DFT results

- 4H-SiC (P63mc), Au on Si's site, 4H polytype, hexagonal (h) Si site, charge -1, 2 unpaired electrons, no free-carrier scattering, 1e20 defects/cm³: r²SCAN + T-matrix and Boltzmann transport (remark: this method missed its lab check on dopants that give free carriers; leaves out scattering by the defect's spin or reorientation; the force constants are rough; sensitive to a small gap between the defect's levels) mean phonon-defect scattering rate at 2 THz (mass perturbation only) 4.3 ns⁻¹, mean phonon-defect scattering rate at 3 THz (mass perturbation only) 56 ns⁻¹, mean phonon-defect scattering rate at 4 THz (mass perturbation only) 790 ns⁻¹, mean phonon-defect scattering rate at 6 THz (mass perturbation only) 130 ns⁻¹, mean phonon-defect scattering rate at 8 THz (mass perturbation only) 62 ns⁻¹, mean phonon-defect scattering rate at 12 THz (mass perturbation only) 68 ns⁻¹